DFT results

Compound	System	Method	Remark	Energy of the segregated solute minus that of the solute on a substitutional site in bulk CoSi₂ [eV]
P substituting for Si at the Σ3 (112)[11̄0] symmetric tilt boundary in fluorite CoSi₂	substituting on the most compressed Si site, one solute atom per 1.04 nm²	r²SCAN	not checked against measurements	0.13